Sc5AlN6 (space group P31m) was studied in r²SCAN, where its hole effective mass mh* harmonically averaged over directions equals 0.392 m₀.

calcite-type ScBO3 (+2% equibiaxial strain in (11-20)) was studied in GGA-PBE, where its hole effective mass mh* harmonically averaged over directions equals 1.624 m₀, its strain energy equals 6.480 meV/atom and its mean in-plane normal stress in the tension-positive convention equals 5.237 GPa.

Within vdW-DF-cx, GeSi2 (space group Cm) (under 6 GPa) (remark: doubtful: the gap is so narrow that the bands may be inverted) is found to have a hole effective mass mh* harmonically averaged over directions of 0.216 m₀.

Within optB88-vdW, Mg5ZnO6 (space group Cmmm) (under 5 GPa) is found to have a hole effective mass mh* harmonically averaged over directions of 0.838 m₀.

Within GGA-PBEsol, Na5InSe2S2 (space group P21) is found to have a hole effective mass mh* harmonically averaged over directions of 0.553 m₀.

Within rSCAN, TiRuO3 (space group R3c) is found to have a hole effective mass mh* harmonically averaged over directions of 1.109 m₀.

Cu4In3AlO8 (space group P2/m) was studied in r²SCAN (remark: doubtful), where its hole effective mass mh* harmonically averaged over directions equals 3.233 m₀.

Within GGA-PBE, Mg2SnGeN4 (space group Pc) is found to have a hole effective mass mh* harmonically averaged over directions of 0.523 m₀.

Within r2SCAN+D3(BJ), MgH4ZnO4 (space group P2/m) (remark: doubtful) is found to have a hole effective mass mh* harmonically averaged over directions of 1.348 m₀.

La3YO6 (space group R-3) (-3% biaxial strain in the (0001) plane, other dimensions held) was studied in GGA-PBE (remark: doubtful), where its hole effective mass mh* harmonically averaged over directions equals 2.540 m₀ and its strain energy equals 28.79 meV/atom.

Within GGA-PBEsol, InAlB2N4 (space group R3m) (remark: doubtful) is found to have a hole effective mass mh* harmonically averaged over directions of 0.820 m₀.

CdSnF6 (space group R-3) was studied in GGA-PBE (remark: doubtful), where its hole effective mass mh* harmonically averaged over directions equals 3.485 m₀.

SiGe (space group C2/m) (+1.5% biaxial strain in the (100) plane, other dimensions held) was studied in GFN1-xTB (tight binding), where its hole effective mass mh* harmonically averaged over directions equals 0.153 m₀, its strain energy equals 5.694 meV/atom and its mean in-plane normal stress in the tension-positive convention equals 2.518 GPa.

A two-dimensional crystal of B2PN (uniaxial Δa/a0 = +0.8%, with a the shortest lattice vector) was studied in GGA-PBEsol, where its hole effective mass mh* harmonically averaged over directions equals 0.309 m₀, its strain energy equals 1.163 meV/atom and its in-plane uniaxial stress (+ tensile, − compressive) equals 1.321 N/m.

Within LDA, K2Li8TaNbO10 (space group P1) (remark: doubtful) is found to have a hole effective mass mh* harmonically averaged over directions of 2.123 m₀.

GeSi4 (space group R3m) (uniaxial [0001] strain of +3%) was studied in LDA, where its hole effective mass mh* harmonically averaged over directions equals 0.189 m₀.

ScBN2 (space group Pna21) was studied in GGA-PBEsol, where its hole effective mass mh* harmonically averaged over directions equals 1.622 m₀.

La2Ti2O7 (space group Fd-3m) (lattice fixed to that of La2Zr2O7) was studied in LDA (remark: doubtful), where its hole effective mass mh* harmonically averaged over directions equals 0.667 m₀.

Within WC, GeSn3O8 (space group Immm) (remark: doubtful: the gap is so narrow that the bands may be inverted) is found to have a hole effective mass mh* harmonically averaged over directions of 1.436 m₀.

Within r²SCAN, In3GaP4 (space group Cm) (+1.5% equibiaxial strain in (001)) is found to have a hole effective mass mh* harmonically averaged over directions of 0.190 m₀.

Within GGA-PBEsol, GeZnSn2O6 (space group R3) is found to have a hole effective mass mh* harmonically averaged over directions of 1.691 m₀.

Within PBE+D3, Ge4N4OS (space group Cm) (uniaxial [010] strain of -1%) is found to have a hole effective mass mh* harmonically averaged over directions of 2.100 m₀.

WMoSe4 (space group P-6m2) (+2% equibiaxial strain in (0001)) was studied in rev-vdW-DF2, where its hole effective mass mh* harmonically averaged over directions equals 0.838 m₀, its strain energy equals 10.52 meV/atom and its mean in-plane normal stress in the tension-positive convention equals 4.072 GPa.

Within GGA-PBEsol, HfTi3O8 (space group Cm) (+2.4% biaxial strain in the (010) plane, other dimensions held) is found to have a hole effective mass mh* harmonically averaged over directions of 3.349 m₀ and a mean in-plane normal stress in the tension-positive convention of 9.105 GPa.